* Li2AgZn [P4/mmm], at 6 GPa: LDA (VWN) calculated band gap Eg 0.0 eV
* ZrSiNbN₃ [P3m1, trigonal]: MACE-MPA-0 (machine-learned potential) elastic stiffness coefficient c44 139.2 GPa, Voigt-Reuss-Hill Poisson ratio ν_VRH 0.309, speed of sound (longitudinal, polycrystalline) 8.124 km/s, speed of sound (shear waves, polycrystal) 4.269 km/s, elastic Debye temperature θD 649.0 K
* FePt₄ [I4/m, tetragonal]: HSE lowest optical phonon frequency at Γ (imaginary shown as negative) 87.70 cm^-1
* pentafluorophosphorane [P6₃/mmc, hexagonal], external pressure of 1.5 GPa: rVV10 calculated Eg (direct) 6.949 eV